We ran PBEsol + Boltzmann transport on hexagonal SrAu$_{5}$ (#191) (remark: the same calculation in r2SCAN missed its lab check) and found that its phonon-limited electrical resistivity along a at 373 K is 23.6 uOhm cm, its c-axis phonon-limited resistivity at 373 K is 8.68 uOhm cm and its orientationally averaged phonon-limited resistivity at 373 K is 15.0 uOhm cm.
We ran RPBE + Boltzmann transport on hexagonal WRh$_{3}$ (#194) (remark: the same calculation in r2SCAN missed its lab check) and found that its phonon-limited electrical resistivity along a at 373 K is 31.0 uOhm cm, its c-axis phonon-limited resistivity at 373 K is 25.9 uOhm cm and its orientationally averaged phonon-limited resistivity at 373 K is 29.1 uOhm cm.
When hexagonal Al$_{5}$W (#182) is calculated with r²SCAN+SOC + Boltzmann transport (remark: the same calculation in r2SCAN missed its lab check), the phonon-limited electrical resistivity along a at 373 K is 12.6 uOhm cm, the c-axis phonon-limited resistivity at 373 K is 19.4 uOhm cm and the orientationally averaged phonon-limited resistivity at 373 K is 14.3 uOhm cm.
We ran r²SCAN + Boltzmann transport on hexagonal RhB (#194) (remark: this method missed its lab check) and found that its phonon-limited electrical resistivity along a at 373 K is 11.5 uOhm cm, its c-axis phonon-limited resistivity at 373 K is 7.47 uOhm cm and its orientationally averaged phonon-limited resistivity at 373 K is 9.75 uOhm cm.
We ran r²SCAN + Boltzmann transport on trigonal Ni$_{2}$In$_{3}$ (#164) (remark: this method missed its lab check) and found that its phonon-limited electrical resistivity along a at 373 K is 8.16 uOhm cm, its c-axis phonon-limited resistivity at 373 K is 12.0 uOhm cm and its orientationally averaged phonon-limited resistivity at 373 K is 9.13 uOhm cm.
We ran r²SCAN+SOC + Boltzmann transport on NiAs-type IrSn (remark: the same calculation in r2SCAN missed its lab check) and found that its phonon-limited electrical resistivity along a at 373 K is 12.6 uOhm cm, its c-axis phonon-limited resistivity at 373 K is 28.1 uOhm cm and its orientationally averaged phonon-limited resistivity at 373 K is 15.4 uOhm cm.
When Ca2MgPd2 (Immm) is calculated with r²SCAN + Boltzmann transport (remark: this method missed its lab check), the phonon-limited electrical resistivity along a at 373 K is 7.72 uOhm cm, the electrical resistivity due to phonon scattering at 373 K, current along b is 9.12 uOhm cm, the c-axis phonon-limited resistivity at 373 K is 11.3 uOhm cm and the orientationally averaged phonon-limited resistivity at 373 K is 9.15 uOhm cm.
When MoIr3 (P63/mmc) is calculated with r²SCAN + Boltzmann transport (remark: this method missed its lab check), the phonon-limited electrical resistivity along a at 373 K is 19.2 uOhm cm, the c-axis phonon-limited resistivity at 373 K is 18.4 uOhm cm and the orientationally averaged phonon-limited resistivity at 373 K is 18.9 uOhm cm.
When hexagonal Al$_{3}$Ir (#194) is calculated with r²SCAN+SOC + Boltzmann transport (remark: the same calculation in r2SCAN missed its lab check; the lattice has imaginary phonons at 295 K in one or more functionals), the phonon-limited electrical resistivity along a at 373 K is 36.7 uOhm cm, the c-axis phonon-limited resistivity at 373 K is 43.9 uOhm cm and the orientationally averaged phonon-limited resistivity at 373 K is 38.8 uOhm cm.
When rhombohedral Ca$_{2}$Pd$_{3}$Ge (#166) is calculated with RPBE + Boltzmann transport (remark: the same calculation in r2SCAN missed its lab check), the phonon-limited electrical resistivity along a at 373 K is 25.0 uOhm cm, the c-axis phonon-limited resistivity at 373 K is 12.3 uOhm cm and the orientationally averaged phonon-limited resistivity at 373 K is 18.6 uOhm cm.
When Ti$_{2}$SnC MAX phase (#194) is calculated with r²SCAN+SOC + Boltzmann transport (remark: the same calculation in r2SCAN missed its lab check), the phonon-limited electrical resistivity along a at 373 K is 14.9 uOhm cm, the c-axis phonon-limited resistivity at 373 K is 38.9 uOhm cm and the orientationally averaged phonon-limited resistivity at 373 K is 18.8 uOhm cm.
When CrB-type NbB (#63) is calculated with RPBE + Boltzmann transport (remark: the same calculation in r2SCAN missed its lab check), the phonon-limited electrical resistivity along a at 373 K is 17.9 uOhm cm, the electrical resistivity due to phonon scattering at 373 K, current along b is 12.5 uOhm cm, the c-axis phonon-limited resistivity at 373 K is 11.7 uOhm cm and the orientationally averaged phonon-limited resistivity at 373 K is 13.6 uOhm cm.
We ran RPBE + Boltzmann transport on tetragonal WSi$_{2}$ (#139) (remark: the same calculation in r2SCAN missed its lab check) and found that its phonon-limited electrical resistivity along a at 373 K is 19.2 uOhm cm, its c-axis phonon-limited resistivity at 373 K is 12.6 uOhm cm and its orientationally averaged phonon-limited resistivity at 373 K is 16.3 uOhm cm.
When tetragonal LuPd$_{2}$Si$_{2}$ (#139) is calculated with r²SCAN + Boltzmann transport (remark: this method missed its lab check), the phonon-limited electrical resistivity along a at 373 K is 28.8 uOhm cm, the c-axis phonon-limited resistivity at 373 K is 12.1 uOhm cm and the orientationally averaged phonon-limited resistivity at 373 K is 19.7 uOhm cm.
When B19 MoRh (#51) is calculated with PBEsol + Boltzmann transport (remark: the same calculation in r2SCAN missed its lab check; the lattice has imaginary phonons at 295 K in one or more functionals), the phonon-limited electrical resistivity along a at 373 K is 14.7 uOhm cm, the electrical resistivity due to phonon scattering at 373 K, current along b is 12.4 uOhm cm, the c-axis phonon-limited resistivity at 373 K is 14.5 uOhm cm and the orientationally averaged phonon-limited resistivity at 373 K is 13.8 uOhm cm.
We ran r²SCAN + Boltzmann transport on hexagonal CaPt$_{5}$ (#191) (remark: this method missed its lab check) and found that its phonon-limited electrical resistivity along a at 373 K is 26.4 uOhm cm, its c-axis phonon-limited resistivity at 373 K is 17.4 uOhm cm and its orientationally averaged phonon-limited resistivity at 373 K is 22.5 uOhm cm.